formula, symmetry, case, functional, result, experiment
manganese niobium sulfide (MnNb3S6), "P6322, no. 182", -, GGA-PBE, net magnetization 0.42 μ_B/atom, -
MgGa, P4/mmm, -, GGA-PBE, B0 46 GPa, -
lithium calcium magnesium nitride (Li3CaMg2N3), "P63/mmc, no. 194", -, r²SCAN, theoretical energy gap 2.79 eV, -
lithium pertechnetate (LiTcO4), "P2/c, no. 13", -, DD-r2SCANH with spin-orbit coupling, theoretical energy gap 3.69 eV, -
GdAu2 intermetallic, "Imma, no. 74", -, r²SCAN, modulus of rigidity 16 GPa; Young's modulus E 46 GPa, -
Hf3TiNi2 intermetallic, "Fmm2, no. 42", -, GGA-PBE, formation energy from the elements -0.30 eV atom⁻¹, -
CrAlSi, P3212, no spin, r²SCAN, average volume per atom 12.6 Å³/atom, -
uranium iridium silicide (UIrSi), "Cmcm, no. 63", -, r²SCAN, net magnetization 0.00 μ_B/atom, -
nickel iron sulfide (Ni5Fe4S8), "F-43m, no. 216", -, r²SCAN, average volume per atom 15.7 Å³/atom, -
barium strontium thorium oxide (BaSrTh2O6), "P21/m, no. 11", compare: mixture, GGA-PBE, DFT-PBE atomic volume 17.87 Å³/atom; energy of formation calculated with the PBE functional -3.352 eV atom⁻¹, -
zirconium iron phosphide (Zr2FeP2), "C2/m, no. 12", -, r²SCAN, net magnetization 0.00 μ_B/atom, -
barium gold hydride (BaAu2H8), "I4/mmm, no. 139", -, r²SCAN, net magnetization 0.00 μ_B/atom, -
V3ClF5, "Cmmm, no. 65", -, r²SCAN, average volume per atom 13.6 Å³/atom, -
lanthanum nickel boride (LaNiB4), "Cmmm, no. 65", -, r²SCAN, formation energy from the elements -0.39 eV atom⁻¹, -
barium aluminate (BaAl2O4), "I-4, no. 82", -, r²SCAN, formation energy from the elements -3.29 eV atom⁻¹, BaAl2O4 (P63): formation enthalpy = -2326 kJ/mol
IrPSe, Pmn21, -, r²SCAN, formation energy from the elements -0.71 eV atom⁻¹, -